Computed values

NaYTiO$_{4}$ (Pbcm) by HSE06 -> theoretical bandgap energy 4.15 eV
La3Mg3IrPd2 (P-62m) by r2SCAN -> compression modulus 67 GPa